Simulation summary

pair of neutral Al and Ta atoms in vacuum, lowest electronic state found; scalar-relativistic r²SCAN; energy of the highest occupied orbital at an internuclear distance of 2 Å: -4.07 eV; energy of the highest occupied orbital at an internuclear distance of 2.2 Å: -3.49 eV; energy of the highest occupied orbital at an internuclear distance of 2.4 Å: -3.45 eV